Calculated properties

r²SCAN predicts that an O atom (bonded to 1 Ga and 2 Zn; 3.30 Å from the defect) at an O vacancy (charge 0; the missing O was bonded to 1 In and 3 Zn; nearest metals In at 1.4 Å, Zn at 1.7 Å, Zn at 2.1 Å, Zn at 2.4 Å and Ga at 3.7 Å) in InGaZnO4 (amorphous, quench rate = 270 K/ps) (remark: not checked against measurements; a learned potential made the glass; with the core hole its sign may differ) has an O 1s binding energy shift without final-state effects, relative to the O average in the defect-free film of -0.02 eV and an initial-state O 1s core-level shift (CLS) from the same atom's binding energy in the pristine structure of 0.12 eV.